First-principles data

Within r²SCAN, MgMn7S4Se4 (P3m1) (with the lattice vectors of MgZn7S4Se4) is found to have a max. atomic spin moment ms of 4.441 Bohr magnetons.
Within BEEF-vdW, YSc4Ir5 (P4/mmm) (+0.8% biaxial strain in the (001) plane) (remark: doubtful: the k-mesh, or the interpolation on it, may be too coarse) is found to have a strain energy Es of 1.958 meV per atom and an average in-plane stress (tensile positive) of 2.265 GPa.
Ag2AsCs4P (Amm2) was studied in r²SCAN, where its calculated lowest direct bandgap equals 1.273 eV.
Within PBEsol, Ga2SbPAs2 (P3m1) is found to have a density of states N(E) averaged over approximately EF ± 0.4 eV of 0.239 states/eV per atom.
Within PET-OMat-S (machine-learned potential), Cd2Pb3S3Se2 (R-3m) is found to have a Hill shear modulus of 20.05 GPa, an E_Hill of 53.66 GPa, an elastic stiffness coefficient c11 of 78.63 GPa, an elastic stiffness coefficient c12 of 43.21 GPa, an elastic stiffness coefficient c13 of 43.36 GPa and an elastic stiffness coefficient c33 of 81.19 GPa.
Within r²SCAN, CoFe5Ni2 (I4/mmm) (ε_biax = +2% in the (001) plane) is found to have a magnetic moment per atom of 2.12 μB per atom.
Co2PdTa (Pmmn) was studied in PBEsol+DMFT, where its maximum dynamically screened moment of a d shell in the paramagnetic state equals 0.380 Bohr magnetons, its largest instantaneous d-shell moment m_inst equals 1.492 Bohr magnetons and its quasiparticle mass enhancement equals 1.585.
PtS7Sn3Te (R3m) (uniaxial [0001] strain of +3%) was studied in WC, where its calculated band gap equals 0.51 eV.